Computed values

Formula	Space group	Case	Method	Remark	Result
Sn₄Se₅S₃	Cm, #8	-	DFT (PBE)	-	lattice constant a 13.28 Å; lattice constant b 7.603 Å; lattice constant c 7.793 Å; density 4.993 g/cm³; mean distance to the nearest neighbour 2.668 Å; β of the conventional cell 125.3 °
Y₃InGa₃AlN₈	Pm, #6	+2% uniaxial strain along [001]	DFT (PBE)	-	electron effective mass 0.23 m_e
LaZn3C2	P6/mmm	-	DFT (PBE)	doubtful	density of states within about 0.2 eV of the Fermi level 0.382 states/eV per atom
strontium zirconium tin oxide Sr₂ZrSnO₆	I4/m, #87	-	DFT (PBEsol)	-	calculated smallest direct gap 4.113 eV